Task: estimate the HSE06 result for Mn incorporated on the Ga sublattice complexed with a Ga vacancy in hexagonal gallium nitride (charge -2, spin 3/2, about Cs symmetry, nucleus: Ga with 4 N at 1.94 to 1.95 Å, 3.2 Å from the atom with the most spin, mean of 2 alike, the lower in isotropic coupling's size of 2 such) (remark: may be spin-contaminated; the isotropic part lacks core polarization).
Answer: isotropic ⁶⁹Ga hyperfine coupling a 14.3 MHz and axial ⁶⁹Ga hyperfine coupling b (A∥ = a + 2b) 0.96 MHz

Task: estimate the PBEsol on HSE06 geometries result for S incorporated on the O sublattice in beta-gallium oxide (C2/m) (charge +1, spin 1/2, on the O site with 3 Ga at a mean 1.91 Å, about C1 symmetry, nucleus: Ga with 3 O at 1.80 to 1.83 Å and 1 S at 2.22 Å, 2.22 Å from the atom with the most spin) (remark: this charge is never the stable one; the isotropic part lacks core polarization).
Answer: isotropic ⁶⁹Ga hyperfine coupling a -34.2 MHz and axial ⁶⁹Ga hyperfine coupling b (A∥ = a + 2b) -1.07 MHz